Simulation summary

Calculations on lead(II) telluride [#194] (temperature: 600, bands: hse06, doping: 20) with Boltzmann transport with scattering in proportion to the density of states (r²SCAN's bands fitted to HSE06's, with spin-orbit coupling) yield a thermoelectric power for 10²⁰ electrons/cm³ at 600 K assuming a relaxation time inversely proportional to the density of states of -38 μV K⁻¹ and a thermoelectric power for 10²⁰ holes/cm³ at 600 K in the DOS scattering model of 56 μV K⁻¹.
Calculations on Y3Ge3Si2 [#189] with r²SCAN, from the Fermi surface yield an average plasma frequency of 3.57 eV.
Calculations on PtCuBe2 [#123] with r²SCAN+rVV10 yield a magnetic moment of 0.0 Bohr magnetons per atom.
With DFT (r2SCAN), we obtain for Ti2NbW3O7 [#99] (remark: the magnetic order is undecided) a maximum local magnetic moment of 0.15 μB, a net magnetization of 0.04 T, a Fermi-level spin polarization magnitude of 13 % and an energy by which FM order is favored over the best competing order of -1 meV per magnetic atom.
Calculations on NaLaGeSe4 [#40] with hybrid DFT (HSE06) yield a calculated smallest valence-to-conduction band separation at the same k-point of 2.21 eV.
Calculations on dimanganese arsenide [#129] with DFT (r2SCAN) (remark: the magnetic order is undecided) yield a magnetic moment of 0.0 Bohr magnetons per atom.
Calculations on double perovskite Sr2CrMoO6 [#225] with r²SCAN, for the best-conducting or the mean polarisation yield an energy of the lowest-lying plasmon mode for the most conducting or the mean polarization of 1.10 eV.
Calculations on CaMgInP2 [#166] with r²SCAN+rVV10 yield a D_calc of 3.48 g/cm^3 and an E_coh of 3.70 eV/atom.
Calculations on HoCuS2 [#62] with DFT (r2SCAN) (remark: without LO-TO splitting) yield a highest-frequency Γ mode without LO–TO splitting of 369 1/cm.
Calculations on NaAlSnSe4 [I-4] (no spin) with r²SCAN+rVV10 yield a ΔEf of -0.8 eV/atom.
Calculations on Cs2Pb2ClF5 [#44] with r²SCAN+rVV10 yield a volume per atom of 24 Å³/atom.
Calculations on Ca3Au4Ga7 [#71] with DFT (r2SCAN) yield a ΔEf of -0.6 eV/atom.